First-principles data

Formula; Space group; System; observed; Method; Remark; Result
CuAu-ordered Ga2SbAs; P-4m2; SL with (m, n) = (1, 1); -; r²SCAN; doubtful: the k-mesh, or the interpolation on it, may be too coarse; "G_VRH 39.80 GPa; polycrystalline Young's modulus (Hill) 98.16 GPa; ν (Hill average) 0.233; calculated Vickers hardness (empirical relation) 6.010 GPa; isotropic aggregate VP 4.592 km s⁻¹; transverse wave speed cT in a polycrystalline solid 2.709 km s⁻¹"
NiCoAsP; P3m1; SL with (m, n) = (3, 3); -; r²SCAN; -; average volume per atom 12.9 Å³/atom
A15 AlMo3; -; -; -; PET-MAD-S 1.6 (machine-learned potential); -; average volume per atom 15.2 Å³/atom
WSSe; -; 2D sheet, 2L, θ = 180°, Se-over-hollow registry; -; PBE+D3(BJ); doubtful; IP 5.69 eV
SnPdTe2; P21/m; -; -; PET-OMAD-S (machine-learned potential); -; bulk modulus B0 37 GPa
Si3Ge3Sn2; Pc; SL with (m, n) = (2, 2); -; r²SCAN; -; mean density of states in a window of roughly ±0.4 eV centred on EF 0.084 states/eV per atom
ZnCd2SeSTe; Pmn21; SL with (m, n) = (2, 2); -; PBE; -; average distance d_avg from Se to the 4 nearest atoms 2.644 Å
BiSbTe3; -; 2D sheet, two monolayers in the same orientation, tellurium above antimony; -; PBEsol+D3(BJ); doubtful; IP 4.84 eV
TiWSe4; P-6m2; -; -; rev-vdW-DF2; -; average volume per atom 21.2 Å³/atom
TaNbMo2As4; P-1; 2 + 2 superlattice; -; PBE; -; average volume per atom 17.3 Å³/atom
L12 FeNi3; Pm-3m; -; -; SCAN; doubtful: it includes the strain energy of another functional's geometry; ΔEf -0.15 eV per atom
Zn4TeSSe2; P3m1; SL with (m, n) = (1, 1); -; LDA; -; hole eff. mass (directional harmonic avg.) 0.249 m_e
NbTaY2O8; P2; SL with (m, n) = (1, 1); -; HSE06@PBE; -; computed energy gap 5.56 eV
L10 PdNi; -; SL with (m, n) = (1, 1); -; MEAM (force field); -; average volume per atom 13.1 Å³/atom
W6MoTa; R-3m; SL with (m, n) = (1, 1); -; r²SCAN; -; computed energy gap 0.00 eV
RuTiSrBaO6; P4/mmm; SL with (m, n) = (2, 2); -; SevenNet-0 (machine-learned potential); -; average volume per atom 12.8 Å³/atom
IrCu; P4/nmm; SL with (m, n) = (2, 2); -; PET-OMAD-S (machine-learned potential); -; bulk modulus B0 239 GPa
InGaAl2O6; Cm; 1 + 1 superlattice; -; SevenNet-0 (machine-learned potential); -; elastic-constant Debye temperature TD 536.0 K
AuLiMg2; R-3m; SL with (m, n) = (4, 4); -; SevenNet-l3i5 (machine-learned potential); -; average volume per atom 18.8 Å³/atom
Ti4Si2PbGe; Pmmm; 1 + 1 superlattice; -; PBE; -; computed energy gap 0.00 eV
Mg2PbHgSe4; P3m1; SL with (m, n) = (3, 3); -; r²SCAN; -; ΔEf -0.88 eV per atom
Hg4CdZnS2Te4; P3m1; SL with (m, n) = (2, 2); -; Stillinger-Weber (force field); -; average volume per atom 29.3 Å³/atom
SnCsBr2Cl; P4/mmm; -; -; r²SCAN; -; "ρ_calc 3.897 g/cc; mean nearest-neighbor separation 3.089 Å; a-axis lattice constant 5.857 Å; unit-cell parameter c 5.551 Å; average distance d_avg from Cl to the 2 nearest atoms 2.775 Å"
NbS2 (niobium(IV) sulfide); -; 2D sheet, bilayer, parallel stacking, S over S; -; PBE; -; mean density of states in a window of roughly ±0.2 eV centred on EF 0.825 states/eV per atom
SnSe2 (stannic selenide); -; 2D sheet; -; r²SCAN; -; computed Eg (direct) 1.404 eV
MoTiSSe2Te; Pm; SL with (m, n) = (2, 2); -; r2SCAN+D3(BJ); -; ΔEf -0.89 eV per atom
SnCsClI2; P4/mmm; -; -; PBE; -; average volume per atom 45.0 Å³/atom
NiCoSi2Ge2; R3m; SL with (m, n) = (2, 2); -; LDA; -; average volume per atom 13.3 Å³/atom
PdCo; R-3m; SL with (m, n) = (1, 1); PdCo (phase not stated): ordered moment = 1.97 μB (for Co, neutron diffraction); PBEsol; -; "mean density of states in a window of roughly ±0.4 eV centred on EF 1.160 states/eV per atom; spin polarization near the Fermi level -70.20 %; max. atomic spin moment ms 1.903 μB"
Bi2Se2Te; -; 2D sheet, two monolayers in the same orientation, selenium above bismuth; -; PBE0@PBE; -; computed Eg (direct) 1.904 eV
TaNbPb2S4; P-6m2; 1 + 1 superlattice; -; PBEsol; -; average volume per atom 21.2 Å³/atom
InAlSc4N6; Pmmm; SL with (m, n) = (1, 1); -; PBE; -; "ρ_calc 4.948 g/cc; mean nearest-neighbor separation 2.210 Å; a-axis lattice constant 3.170 Å; lattice constant b 4.527 Å; unit-cell parameter c 9.486 Å; average distance d_avg from In to the 6 nearest atoms 2.299 Å"